{"formula": "Tl₄Sr₅I₂", "sg": "No. 139", "xc": "r²SCAN+rVV10", "formation energy [eV/atom]": -0.9}
{"formula": "LiMgPt", "sg": "P-6m2", "xc": "DFT (r2SCAN)", "density [g/cm³]": 8.54, "cohesive energy [eV/atom]": 3.59, "states at Fermi level [per eV per atom]": 0.306}
{"formula": "BeNa₂Se₂", "sg": "No. 72", "xc": "r²SCAN+rVV10", "remark": "without LO-TO splitting", "highest zone-center phonon [cm-1]": 506}
{"formula": "SrS₂", "sg": "No. 140", "xc": "a calculation of effective masses (r²SCAN on HSE06+D3's structure, without spin-orbit coupling)", "hole mass in the lightest direction [mₑ]": 0.38, "hole mass in the heaviest direction [mₑ]": 2.25, "holes' distance to the next band at their edge [eV]": 1.29, "electrons' least distance to the next band, among the states near their edge [eV]": 0.51, "holes' least distance to the next band, among the states near their edge [eV]": 1.18}